DFT results

[GGA-PBE] Fe3CoNi2 (P4/mmm): lattice parameter a = 2.517 Å, cell length c = 10.71 Å, density = 8.418 g/cm³, mean nearest-neighbour distance = 2.517 Å, shortest Ni–neighbor distance in the first coordination shell = 2.517 Å, distance from nickel to the furthest atom in its first coordination sphere = 2.523 Å
[PBE+U] CdMnTiO4 (Imma): lattice parameter a = 6.183 Å, lattice parameter b = 6.280 Å, cell length c = 9.232 Å
[GGA-PBEsol] InGaAlAs3 (Pmm2), +0.75% uniaxial strain along [001]: lattice parameter a = 4.099 Å, lattice parameter b = 12.31 Å, cell length c = 5.853 Å, density = 4.904 g/cm³, mean nearest-neighbour distance = 2.490 Å, shortest As–neighbor distance in the first coordination shell = 2.456 Å
[GGA-PBEsol] IrNi7Si8 (Cm), (001) in-plane biaxial strain of +1%: lattice parameter a = 10.46 Å, lattice parameter b = 6.720 Å, cell length c = 5.593 Å, density = 6.993 g/cm³, mean nearest-neighbour distance = 2.290 Å, shortest Ir–neighbor distance in the first coordination shell = 2.350 Å
[GGA-PBEsol] InGa4AlAs6 (P3m1): lattice parameter a = 4.039 Å, cell length c = 20.04 Å, density = 5.104 g/cm³, mean nearest-neighbour distance = 2.469 Å, shortest As–neighbor distance in the first coordination shell = 2.451 Å, distance from arsenic to the furthest atom in its first coordination sphere = 2.628 Å
[GGA-PBE] RuNi (R-3m), (0001) in-plane biaxial strain of -1%: lattice parameter a = 2.594 Å, cell length c = 12.69 Å, density = 10.77 g/cm³, mean nearest-neighbour distance = 2.592 Å, shortest Ru–neighbor distance in the first coordination shell = 2.592 Å, distance from ruthenium to the furthest atom in its first coordination sphere = 2.594 Å
[GGA-PBEsol] ordered Hf0.2Zr0.4Ti0.4N (R-3m), +2% strain applied along the [0001] axis: lattice parameter a = 3.101 Å, cell length c = 38.96 Å, density = 8.086 g/cm³, mean nearest-neighbour distance = 2.189 Å, shortest N–neighbor distance in the first coordination shell = 2.141 Å, distance from nitrogen to the furthest atom in its first coordination sphere = 2.288 Å
[GGA-PBE] MnFeCo2Pt2Ni2 (P4/mmm): lattice parameter a = 3.776 Å, cell length c = 14.12 Å, density = 12.14 g/cm³, mean nearest-neighbour distance = 2.523 Å
[GGA-PBE] FeCo3S8 (R-3): lattice parameter a = 7.757 Å, cell length c = 9.507 Å, density = 4.919 g/cm³, mean nearest-neighbour distance = 2.212 Å
[GGA-PBEsol] TiV4Mo (F-43m): lattice parameter a = 6.959 Å, density = 6.850 g/cm³, mean nearest-neighbour distance = 2.600 Å, shortest V–neighbor distance in the first coordination shell = 2.458 Å, distance from vanadium to the furthest atom in its first coordination sphere = 2.463 Å
[rev-vdW-DF2] NiBNP (P-6m2): lattice parameter a = 3.148 Å, cell length c = 6.378 Å, density = 3.473 g/cm³, mean nearest-neighbour distance = 1.818 Å, shortest P–neighbor distance in the first coordination shell = 1.818 Å, distance from phosphorus to the furthest atom in its first coordination sphere = 1.818 Å
[GGA-PBE] ordered Mg0.5Cd0.5S (P3m1), +3% strain applied along the [11-20] axis: lattice parameter a = 4.107 Å, cell length c = 6.612 Å, density = 3.382 g/cm³, mean nearest-neighbour distance = 2.495 Å, shortest S–neighbor distance in the first coordination shell = 2.473 Å, distance from sulfur to the furthest atom in its first coordination sphere = 2.565 Å
[GGA-PBE] CoNi3Si8 (Cmmm), +3% strain applied along the [001] axis: lattice parameter a = 7.665 Å, lattice parameter b = 10.58 Å, cell length c = 3.947 Å, density = 4.769 g/cm³, mean nearest-neighbour distance = 2.327 Å, shortest Si–neighbor distance in the first coordination shell = 2.307 Å
[GGA-PBE] Tl (P6_3/mmc), at 4.5 GPa (remark: doubtful: the k-mesh, or the interpolation on it, may be too coarse): lattice parameter a = 3.448 Å, cell length c = 5.355 Å, mean nearest-neighbour distance = 3.336 Å, shortest Tl–neighbor distance in the first coordination shell = 3.336 Å, distance from thallium to the furthest atom in its first coordination sphere = 3.448 Å [observed: Tl (hcp, P63/mmc) at ambient pressure: a = 3.45, c = 5.514 Å (form stable below 230 C)]
[GGA-PBE] SrBiFeMnO6 (R3), -4.5% uniaxial strain along [0001]: lattice parameter a = 5.618 Å, cell length c = 12.90 Å, density = 7.108 g/cm³, mean nearest-neighbour distance = 2.043 Å, shortest Mn–neighbor distance in the first coordination shell = 1.917 Å, distance from manganese to the furthest atom in its first coordination sphere = 1.952 Å
[GGA-PBE] KLuAg8Sb4 (C2/m), at 1.5 GPa: lattice parameter a = 16.61 Å, lattice parameter b = 4.576 Å, cell length c = 8.496 Å, density = 8.348 g/cm³, mean nearest-neighbour distance = 2.878 Å, shortest K–neighbor distance in the first coordination shell = 3.282 Å
[GGA-PBEsol] tetragonal WSi2 (I4/mmm), -2.4% biaxial strain in the (001) plane: lattice parameter a = 3.127 Å, cell length c = 7.896 Å, density = 10.32 g/cm³, mean nearest-neighbour distance = 2.571 Å, shortest W–neighbor distance in the first coordination shell = 2.571 Å, distance from tungsten to the furthest atom in its first coordination sphere = 2.636 Å [observed: unstrained WSi2 (MoSi2 type (C11b), I4/mmm): density 9.75 g/cm³ (X-ray density); unstrained WSi2 (MoSi2 type, I4/mmm): a = 3.212, c = 7.835 Å]
[GGA-PBEsol] B3N2P (Cm), +1.2% strain applied along the [010] axis: lattice parameter a = 10.17 Å, lattice parameter b = 2.795 Å, cell length c = 6.754 Å, density = 3.294 g/cm³, mean nearest-neighbour distance = 1.638 Å, shortest B–neighbor distance in the first coordination shell = 1.541 Å
[GGA-PBEsol] Pt4Pd (C2/m), (001) in-plane biaxial strain of +0.5%: lattice parameter a = 9.217 Å, lattice parameter b = 2.777 Å, cell length c = 6.752 Å, density = 19.67 g/cm³, mean nearest-neighbour distance = 2.745 Å, shortest Pt–neighbor distance in the first coordination shell = 2.730 Å
[PBE+U] murdochite-type Ni6MnO8: lattice parameter a = 8.403 Å [observed: a = 8.312 Å]
[DFT-LDA] RuCo2 (Amm2): lattice parameter a = 3.967 Å, lattice parameter b = 2.544 Å, cell length c = 13.06 Å, density = 11.04 g/cm³, mean nearest-neighbour distance = 2.449 Å
[DFT-LDA] ordered Hf0.5Zr0.5N (P-6m2): lattice parameter a = 3.122 Å, cell length c = 5.380 Å, density = 10.89 g/cm³, mean nearest-neighbour distance = 2.243 Å
[PBE+D3(BJ)] InAgF2Cl2 (P4mm), at 1 GPa: lattice parameter a = 3.683 Å, cell length c = 7.754 Å, density = 5.236 g/cm³, mean nearest-neighbour distance = 2.424 Å, shortest F–neighbor distance in the first coordination shell = 2.115 Å, distance from fluorine to the furthest atom in its first coordination sphere = 2.115 Å
[GGA-PBEsol] PtSn3P2 (P1), (001) in-plane biaxial strain of -1.6%: lattice parameter a = 5.309 Å, lattice parameter b = 5.947 Å, cell length c = 8.997 Å, density = 7.639 g/cm³, mean nearest-neighbour distance = 2.480 Å, shortest Sn–neighbor distance in the first coordination shell = 2.516 Å